| Compound | Space group | Case | Theory | Surface energy σ [J/m^2] |
|---|---|---|---|---|
| ZrGeO4 | I41/a | (101) surface, 8.8 Å film | DFT (r2SCAN) | 1.72 |